Computed values

compound & space group & case & functional & remark & result \\
\hline
Si (elemental silicon) & Fd$\bar{3}$m & brittle cleavage along a (100) sheet of As solutes occupying Si lattice sites, 1.69 As atoms/nm² (1 per 4 primitive surface cells), charge-neutral supercell, cleaved between atomic layers 1.36 Å apart & r²SCAN & on a k-mesh that may miss the band edges & theoretical electronic band gap (cleaved without relaxation, surfaces far apart) 0.00 eV \\
Ge (germanium) & Fd$\bar{3}$m & (110) equi-biaxial tensile straining with free Poisson relaxation perpendicular to the plane & r²SCAN & on a k-mesh that may miss the band edges & theoretical bandgap under a biaxial strain of 10% 0.00 eV; theoretical bandgap under a biaxial strain of 12% 0.00 eV; theoretical bandgap under a biaxial strain of 14% 0.00 eV; theoretical bandgap under a biaxial strain of 16% 0.00 eV; theoretical bandgap under a biaxial strain of 18% 0.00 eV \\
AlN (aluminium nitride) & P6$_{3}$mc & brittle cleavage along a (10$\bar{1}$0) sheet of As solutes occupying N lattice sites, WZ phase, As coverage of the plane 1.62 nm⁻² = 1 per 4 primitive surface cells, cell charge q = 0, interlayer distance at the cut 1.79 Å, both surfaces Al–N terminated & r²SCAN & on a k-mesh that may miss the band edges & theoretical band gap at a rigid opening of 0.25 Å 3.49 eV; theoretical band gap at a rigid opening of 0.45 Å 3.11 eV; theoretical band gap at a rigid opening of 0.65 Å 2.71 eV; theoretical band gap at a rigid opening of 0.9 Å 2.24 eV; theoretical band gap at a rigid opening of 1.4 Å 1.51 eV; theoretical band gap at a rigid opening of 2.2 Å 0.97 eV \\
Σ27 (115)[1-10] symmetric tilt grain boundary in diamond-cubic C & - & - & HSE06 & from thin grains and few k-points, so it can be tenths of an eV off; a lower structure may exist & theoretical band gap 5.57 eV; energy of the highest occupied state relative to the bulk valence-band top -0.41 eV; lowest empty level relative to the bulk CBM -0.19 eV \\
GaN (gallium mononitride) & P6$_{3}$mc & wurtzite-type, sheared along [$\bar{1}$2$\bar{1}$0] on (10$\bar{1}$0) with the remaining stresses relaxed to zero & HSE06 on r2SCAN geometries & on a coarse k-mesh that may miss the band edges & band gap at the r2SCAN maximum stress 2.34 eV \\